Calculated properties

rev-vdW-DF2 run on Cl elimination from adsorbed SiClF3 to adsorbed SiF3 on Si-terminated ZrSi2(021) (lattice axes c < a < b) (remark: DFT didn't follow the whole path) finished: Si-Cl distance in the transition state (breaking bond) = 2.52 Å, magnitude of the transition state's imaginary frequency (rigid slab) = 91 cm-1, net Bader charge on the adsorbate in the transition state = -1.02 e, zero-point correction to the forward barrier = -0.04 eV